Computed values

According to r2SCAN, ordered LiAlSe0.5S1.5 (C2) has an excess enthalpy over a mechanical mixture of I-42d LiAlS2 and I-42d LiAlSe2 of 4.077 meV/atom.